Calculated properties

Q: What does HSE06 hybrid DFT give for WNi2 (space group I4/mmm)?
A: The density of states N(E) averaged over approximately EF ± 0.2 eV is 0.204 states/eV per atom and the average Fermi velocity is 3.454 10⁵ m/s.